formula & symmetry & system & measured & method & remark & result \\
\hline
La3Y3Zn3Mg2Al & Imm2 & - & - & MACE-MPA-0 (machine-learned potential) & without LO-TO splitting & highest zone-center phonon 212 cm-1 \\
Ge3Se4O2 & P1 & biaxially strained by -2.4% in the (010) plane & - & DFT-LDA & - & energy relative to the unstrained cell 5.862 meV/atom; mean in-plane stress, positive in tension -1.700 GPa \\
L21 Co2FeAl & - & -1.2% strain applied along the [001] axis & - & PBEsol+DMFT & - & calculated band gap 0.00 eV \\
Ta2NbWRu2 intermetallic & Cmmm & pressure: 20 GPa & - & mBEEF & - & volume 14.7 Å³/atom \\
gallium aluminum arsenide (GaAl3As4) & Cm & - & - & DFT (PBEsol) & - & bulk modulus 71 GPa \\
HfV3Si2C6 & P3m1 & - & - & MACE-MPA-0 (machine-learned potential) & - & lowest optical phonon at the zone centre (negative if imaginary) 27.31 cm⁻¹ \\
CuO (cupric oxide) & P4_2/mmc & biaxially strained by +1.5% in the (100) plane & - & LDA (VWN) & - & density of states within about 0.2 eV of the Fermi level 0.570 states/eV per atom; mean Fermi velocity 2.888 10⁵ m/s \\
Pb5S2Se2Te & R3m & -1% strain applied along the [0001] axis & - & DFT (PBEsol) & - & calculated smallest direct gap 0.278 eV \\
ScZnPO & P4/nmm & - & - & HSE06 hybrid DFT & - & calculated smallest direct gap 1.984 eV \\
Ca2Cd3Se4Te & Cm & +0.75% strain applied along the [100] axis & - & HSE06 hybrid DFT & - & longest distance from Cd to its first shell of neighbours 3.051 Å; mean transverse strain -0.211 % \\
SnSiS4 & I-4 & - & - & DFT (PBEsol) & - & electron effective mass 0.41 m_e \\
NbIrTiAl intermetallic & F-43m & - & - & r2SCAN meta-GGA & not the ground state & calculated band gap 0.00 eV \\
BaSrWMoO8 & I-4 & - & - & HSE06+BSE & - & binding energy of the lowest direct exciton 2.034 eV; energy of the lowest bright exciton 4.684 eV; refractive index at 589 nm with excitons 1.963 \\
V5Fe intermetallic & Cmmm & - & - & HSE03+SOC & - & volume 12.4 Å³/atom \\
A15 Fe & Pm-3n & +2.4% biaxial strain in the (001) plane, other dimensions held & unstrained Fe (Im-3m): saturation moment per atom = 2.218 μB (0 K) & DFT (PBEsol) & - & magnetic moment 2.13 μB/atom \\
indium gallium aluminum nitride (InGa4AlN6) & P3m1 & - & - & mBEEF & - & electron effective mass 0.18 m_e \\